First-principles data

- Ag2MgSiTe4 [I-4]: r²SCANh theoretical E_g (direct) 1.88 eV, theoretical electronic band gap E_g with SOC included 1.69 eV, ρ_calc 5.18 g/cm3, signed distance to the hull of all other phases (positive above) 3 meV per atom